Simulation summary

| crystal | symmetry | case | method | remark | result |
|---|---|---|---|---|---|
| B4NP2As | P3m1 | - | PET-MAD-S 1.6 (machine-learned potential) | - | formation enthalpy -0.15 eV/atom |
| calcium iodide CaI₂ | Pnma | - | LDA | - | shear modulus (VRH average) 8.07 GPa; Hill Young's modulus EH 21.46 GPa; Poisson's ratio νH in the Hill approximation 0.330; longitudinal sound velocity vl (polycrystalline) 2.692 km/s; polycrystalline shear wave velocity 1.357 km/s; Debye characteristic temperature from elastic data 135.8 K |
| In₃BAs₄ | Cm | - | SevenNet-l3i5+D3(BJ) (machine-learned potential) | - | compression modulus 40 GPa |
| InCuBi2O2S2 | P-4m2 | - | r2SCAN+D3(BJ) | - | computed bandgap 0.00 eV |
| VPt₄SSe₉ | P3m1 | - | r2SCAN+rVV10 | - | formation enthalpy -0.53 eV/atom |
| NbW₂S₅Te | Cm | - | rev-vdW-DF2 | - | average DOS within approximately ±0.2 eV of the Fermi level 0.394 states/eV per atom |
| Sr-Au-In compound SrAuIn | Pnma | - | r2SCAN+SOC | - | average DOS within approximately ±0.4 eV of the Fermi level 0.462 states/eV per atom |
| Co-Ni-Al compound CoNi₂Al | P4/mmm | - | MS-B86bl | - | V/N 11.3 Å3/atom |
| zinc gallium fluoride ZnGaF₅ | Immm | - | PET-MAD-S 1.6+D3(BJ) (machine-learned potential) | without LO-TO splitting | highest Γ-point phonon frequency 688 1/cm |
| La-Ru-Ga compound LaRuGa₃ | I4mm | - | r2SCAN | - | V/N 19.7 Å3/atom |
| Zr₆Ge₂N | P3̄1m | (112̄0) in-plane biaxial strain of -2% | r2SCAN | - | average DOS within approximately ±0.2 eV of the Fermi level 0.645 states/eV per atom; E_strained − E_unstrained 7.230 meV atom⁻¹; mean biaxial stress (tension positive) -3.023 GPa |
| Ti-Nb-Co compound TiNbCo₄ | P4₁22 | - | PET-OMat-S (machine-learned potential) | - | compression modulus 195 GPa |
| Ga₄Al₂As₃Sb₃ | P3m1 | - | WC | - | formation enthalpy -0.21 eV/atom |
| CsMgBiCl6 | P312 | at 3 GPa | LDA | - | V/N 27.2 Å3/atom |
| barium zirconium titanium oxide Ba₄Zr₃TiO₁₂ | P4/mmm | under an applied pressure of 6 GPa | HSE03 | - | computed bandgap 3.02 eV |
| Al₅GaP₅As | Pmm2 | - | HSE06 | - | distance from Ga to its farthest first-shell neighbor 2.378 Å |
| Zr-Pd-Mn-Al compound Zr₂PdMn₃Al₂ | P3m1 | (101̄0) in-plane biaxial strain of +0.8% | SevenNet-0 (machine-learned potential) | - | E_strained − E_unstrained 1.138 meV atom⁻¹; mean biaxial stress (tension positive) 1.383 GPa |
| La-Y-Ag compound LaY₃Ag₂ | P4/mmm | - | PBEsol+SOC | - | average DOS within approximately ±0.2 eV of the Fermi level 1.150 states/eV per atom |
| calcium europium nickel boride Ca₂Eu₂Ni₃B₅ | C2/m | - | PBE+U | - | lattice constant a 12.19 Å; b 3.863 Å; c lattice constant 10.43 Å; angle between the a and c axes of the conventional cell 115.4 degrees |
| Y₃Si₂C₂ | I4/mmm | at the lattice parameters of U₃Si₂C₂ | PBEsol+SOC | - | average DOS within approximately ±0.2 eV of the Fermi level 0.513 states/eV per atom |
| PNi₂GaO₆ | R3 | - | MACE-MPA-0 (machine-learned potential) | without LO-TO splitting | highest Γ-point phonon frequency 754 1/cm |
| ScAgSe2 | P-3m1 | - | HSE12 | - | computed bandgap 1.88 eV |
| C₆H₁₂N₂O₄Sn | C2/c | - | HSE06 | doubtful | average electron effective mass 7.39 mₑ |
| zirconium iridium nickel silicide Zr₂IrNi₃Si₄ | P4̄m2 | under biaxial strain of +1% in the (001) plane, other dimensions fixed | LDA | - | average DOS within approximately ±0.2 eV of the Fermi level 0.411 states/eV per atom |